First-principles data

HSE06 on r2SCAN geometries gives an O atom (bonded to 1 In, 2 Ga and 1 Zn; 3.67 Å from the defect) at an O vacancy holding two H (charge 0; as two H on metals; the missing O was bonded to 2 Ga and 1 Zn; nearest metals Ga at 1.9 Å, Zn at 2.1 Å, Ga at 2.5 Å, Ga at 3.1 Å and Zn at 3.4 Å) in amorphous InGaZnO₄ (remark: such values missed their lab check; a learned potential made the glass) a C_Q(¹⁷O) of -3.28 MHz.